Computed values

formula, symmetry, case, functional, result
SnGeSSe3, "Cm, no. 8", "two-dimensional crystal, 4 layers", PBE+D3(BJ), ⟨d_NN⟩ 2.545 Å; separation of the outermost nuclei along the surface normal 20.76 Å; mean interlayer d-spacing 5.882 Å
NbNiSi, "P4_2/mmc, no. 131", "(101) slab, 6.6 Å film", DFT (PBE), ⟨d_NN⟩ 2.373 Å; geometric slab thickness excluding atomic radii 4.921 Å; shortest nearest-neighbor distance 2.297 Å
YZnAsO, "P4/nmm, no. 129", "(100) slab, 5.9 Å film", DFT (PBE), ⟨d_NN⟩ 2.308 Å; geometric slab thickness excluding atomic radii 4.481 Å; shortest nearest-neighbor distance 2.121 Å
TiNiSi2, "Pmn2_1, no. 31", "(100) slab, 7.6 Å film", DFT (PBEsol), ⟨d_NN⟩ 2.382 Å; geometric slab thickness excluding atomic radii 5.954 Å; shortest nearest-neighbor distance 2.295 Å
KI, Fm-3m, "(001) surface, 10.8 Å film", DFT (PBE), ⟨d_NN⟩ 3.560 Å; geometric slab thickness excluding atomic radii 7.246 Å; shortest nearest-neighbor distance 3.526 Å
TiNbO4, "Cmmm, no. 65", "(100) slab, 10.0 Å film", DFT (PBE), ⟨d_NN⟩ 1.932 Å; geometric slab thickness excluding atomic radii 9.187 Å; shortest nearest-neighbor distance 1.831 Å
CoZrP2, "P4/nmm, no. 129", "(100) slab, 5.4 Å film", DFT (PBE), ⟨d_NN⟩ 2.373 Å; geometric slab thickness excluding atomic radii 3.723 Å; shortest nearest-neighbor distance 2.151 Å
SnGeO4, "Cmmm, no. 65", "(100) slab, 12.9 Å film", DFT (PBEsol), ⟨d_NN⟩ 1.912 Å; geometric slab thickness excluding atomic radii 12.57 Å; shortest nearest-neighbor distance 1.811 Å
Al2PSb, "R3m, no. 160", "(11-20) slab, 8.2 Å film", DFT (PBEsol), ⟨d_NN⟩ 2.427 Å; geometric slab thickness excluding atomic radii 7.293 Å; shortest nearest-neighbor distance 2.337 Å
In3AsSb2, "P3m1, no. 156", "(11-20) slab, 9.0 Å film", DFT (PBEsol), ⟨d_NN⟩ 2.720 Å; geometric slab thickness excluding atomic radii 7.632 Å; shortest nearest-neighbor distance 2.617 Å
CdZn2S3, I-4m2, "(100) surface, 5.9 Å film", DFT (PBE), ⟨d_NN⟩ 2.354 Å; geometric slab thickness excluding atomic radii 4.323 Å; shortest nearest-neighbor distance 2.294 Å
CsCl-type BeCo, -, "(110) slab, 9.2 Å film", DFT (PBE), ⟨d_NN⟩ 2.230 Å; geometric slab thickness excluding atomic radii 7.316 Å; shortest nearest-neighbor distance 2.218 Å